{"formula": "InGaZnO4 in a low-density amorphous state at 5.24 g/cm³", "case": "Ga atom (bonded to 4 O; 3.71 Å from the defect) at interstitial H (charge -1; as H on metal; nearest metals In at 1.8 Å, In at 1.9 Å, Zn at 2.6 Å, Ga at 2.8 Å and In at 3.4 Å)", "xc": "r2SCAN", "remark": "not checked against measurements; a learned potential made the glass; usually not the lowest form at this charge; includes a lasting rearrangement of the glass; without the cell's charged background, about 0.2 eV higher per unit of positive charge; with the core hole its sign may differ", "initial-state Ga 1s binding-energy shift (relative to its element's mean in the defect-free film) [eV]": 0.01, "initial-state Ga 1s binding-energy shift (relative to the same atom without the defect) [eV]": 0.00}